Calculated properties

With RPBE//rev-vdW-DF2, we obtain for cyclo[CH2CH2CHCHCH2CHCHCH](ads) + O(ads) → cyclo[CH2CHCHCH2CHCHCHCH](ads) + OH(ads) on Cu(111) an activation energy Ea (reference: reactants adsorbed separately) of 0.81 eV.